Simulation summary

r2SCAN + spin-orbit coupling run on Cs2LiF3 [C2/m] finished: spin-orbit-induced spin splitting in the valence band = 0.00 meV, spin-splitting parameter α of the valence band = 0.00 eV Å, CB spin splitting = 0.00 meV, conduction-band spin-splitting constant α = 0.00 eV Å
r2SCAN + spin-orbit coupling run on Bi2CaF8 [I4/mmm] finished: spin-orbit-induced spin splitting in the valence band = 0.00 meV, spin-splitting parameter α of the valence band = 0.00 eV Å, CB spin splitting = 0.00 meV, conduction-band spin-splitting constant α = 0.00 eV Å
r2SCAN + spin-orbit coupling run on Ga2AuAgTe4 [I-4] finished: spin-orbit-induced spin splitting in the valence band = 5 meV, spin-splitting parameter α of the valence band = 0.42 eV Å, CB spin splitting = 8 meV, conduction-band spin-splitting constant α = 1.0 eV Å
r2SCAN + spin-orbit coupling run on Li2OHAt [Pnma] finished: spin-orbit-induced spin splitting in the valence band = 0.00 meV, spin-splitting parameter α of the valence band = 0.00 eV Å, CB spin splitting = 0.00 meV, conduction-band spin-splitting constant α = 0.00 eV Å
r2SCAN + spin-orbit coupling run on RbMg2Cd2As3 [R-3m] finished: spin-orbit-induced spin splitting in the valence band = 0.00 meV, spin-splitting parameter α of the valence band = 0.00 eV Å, CB spin splitting = 0.00 meV, conduction-band spin-splitting constant α = 0.00 eV Å
r2SCAN + spin-orbit coupling run on Al2MgTeS6 [C2/c] finished: spin-orbit-induced spin splitting in the valence band = 0.00 meV, spin-splitting parameter α of the valence band = 0.00 eV Å, CB spin splitting = 0.00 meV, conduction-band spin-splitting constant α = 0.00 eV Å
r2SCAN + spin-orbit coupling run on C14H14N2O2S2 [P-1] finished: spin-orbit-induced spin splitting in the valence band = 0.00 meV, spin-splitting parameter α of the valence band = 0.00 eV Å, CB spin splitting = 0.00 meV, conduction-band spin-splitting constant α = 0.00 eV Å
r2SCAN + spin-orbit coupling run on RbCsGeSe2S [C2/m] finished: spin-orbit-induced spin splitting in the valence band = 0.00 meV, spin-splitting parameter α of the valence band = 0.00 eV Å, CB spin splitting = 0.00 meV, conduction-band spin-splitting constant α = 0.00 eV Å
r2SCAN + spin-orbit coupling run on CaB2S4 [Cc] finished: spin-orbit-induced spin splitting in the valence band = 0.00 meV, CB spin splitting = 2 meV
r2SCAN + spin-orbit coupling run on C13H14O2 [P2_1] finished: spin-orbit-induced spin splitting in the valence band = 0.00 meV, CB spin splitting = 0.00 meV
r2SCAN + spin-orbit coupling run on LiSbSiO5 [C2/c] finished: spin-orbit-induced spin splitting in the valence band = 0.00 meV, spin-splitting parameter α of the valence band = 0.00 eV Å, CB spin splitting = 0.00 meV, conduction-band spin-splitting constant α = 0.00 eV Å
r2SCAN + spin-orbit coupling run on WAlKO5 [C2/c] finished: spin-orbit-induced spin splitting in the valence band = 0.00 meV, spin-splitting parameter α of the valence band = 0.00 eV Å, CB spin splitting = 0.00 meV, conduction-band spin-splitting constant α = 0.00 eV Å
r2SCAN + spin-orbit coupling run on CaHAt [P4/nmm] finished: spin-orbit-induced spin splitting in the valence band = 0.00 meV, spin-splitting parameter α of the valence band = 0.00 eV Å, CB spin splitting = 0.00 meV, conduction-band spin-splitting constant α = 0.00 eV Å
r2SCAN + spin-orbit coupling run on Bi2GeO5 [Cmc2_1] finished: spin-orbit-induced spin splitting in the valence band = 1 meV, spin-splitting parameter α of the valence band = 0.09 eV Å, CB spin splitting = 4 meV, conduction-band spin-splitting constant α = 0.16 eV Å
r2SCAN + spin-orbit coupling run on AgSbOS [P2_1] finished: spin-orbit-induced spin splitting in the valence band = 1 meV, CB spin splitting = 0.00 meV
r2SCAN + spin-orbit coupling run on Zn3CaRb4F12 [Im-3m] finished: spin-orbit-induced spin splitting in the valence band = 0.00 meV, spin-splitting parameter α of the valence band = 0.00 eV Å, CB spin splitting = 0.00 meV, conduction-band spin-splitting constant α = 0.00 eV Å